DFT results

When Sn<sub>2</sub>Te<sub>3</sub> (space group R-3m) is calculated with vdW-DF3-opt2, the V/N is 31.5 A^3/atom.
When Hg<sub>5</sub>TeS<sub>4</sub> (space group P3m1) is calculated with r²SCAN+rVV10, the V/N is 27.3 A^3/atom.
When CaMnTi<sub>8</sub>(PO<sub>4</sub>)<sub>12</sub> (space group R-3) is calculated with r²SCAN+U, the V/N is 12.8 A^3/atom.
When Sr2MnSn2O8 (space group C2/m) is calculated with r²SCAN+U, the V/N is 14.0 A^3/atom.
We ran r²SCAN+rVV10 on KDy<sub>2</sub>Cu<sub>3</sub>S<sub>5</sub> (space group Cmcm) and found that its V/N is 19.7 A^3/atom.
We ran r²SCAN+U on BiCo3O8 (space group P41) and found that its V/N is 11.7 A^3/atom.
We ran DFT (r2SCAN) on CoNi<sub>3</sub>Si<sub>4</sub> (space group P2<sub>1</sub>/m) and found that its V/N is 11.8 A^3/atom.
We ran DFT (r2SCAN) on Ce2PbH2 (space group I4/mmm) and found that its V/N is 19.9 A^3/atom.